| Crystal | Symmetry | Case | Theory | Remark | Result |
|---|---|---|---|---|---|
| Hf2Ru | P4/mmm, no. 123 | in the unit cell of Ta2Ru | GGA-PBEsol | - | calculated bandgap 0.00 eV |
| WPtHg | P4/nmm, no. 129 | - | HSE | - | volume per atom 17.4 A^3/atom |
| KNaTiF6 | P312, no. 149 | - | r²SCAN | - | calculated bandgap 5.63 eV |
| MgSnTe2 | R-3m, no. 166 | at p = 2 GPa | GGA-PBEsol | without LO-TO splitting | highest-frequency Γ mode without LO–TO splitting 256 cm⁻¹ |
| NbW | Cmme, no. 67 | - | PET-OMAD-S (machine-learned potential) | - | volume per atom 16.6 A^3/atom |
| Ti2Ir3Ga | P4/mmm, no. 123 | - | DFT-LDA | - | volume per atom 14.1 A^3/atom |
| Ba3NiO4 | R-3c, no. 167 | uniaxial strain ∥ [11-20]: +2.4%, transverse dimensions constant | r²SCAN | - | ⟨dNN⟩ 2.283 Å; shortest Ni–neighbor distance in the first coordination shell 1.821 Å; distance from Ni to its farthest first-shell neighbor 1.826 Å |
| PbCoCu2O4 | P4/mmm, no. 123 | - | r²SCAN | without LO-TO splitting | highest-frequency Γ mode without LO–TO splitting 562 cm⁻¹ |